At the r2SCAN+U+rVV10 level, FeReO5 [P4/n] shows a bulk modulus of 39 GPa.